Calculated properties

formula, case, method, Br–Si–I angle [deg], F–Si–H angle [deg], F–Si–I angle [deg], H–Si–I angle [deg]
gaseous SiHFBrI⁻, "doublet, anion of: bromofluoroiodosilane", ωB97X-D3(BJ), 158, 105, 96, 96